rVV10 run on Mg2ZrRh4In in P4/mmm finished: volume = 16.5 Å³/atom